TiFe4In in F-43m, +2.4% biaxial strain in the (111) plane by LDA (remark: doubtful) => volume 13 Å^3/atom
Zn2BeSe2Te in P3m1, #156, +2.25% equibiaxial strain in (10-10), other strain components zero by r²SCAN => electron effective mass 0.15 m₀
C6H6AlIO2 in P-1, #2 by HSE06+D3 => calculated smallest valence-to-conduction band gap at the same k-point 4.210 eV
Sr2UCdO6 in Fm-3m by PBEsol => unit-cell parameter a 8.511 Å, D_calc 6.698 g/cc, average nearest-neighbor distance 2.259 Å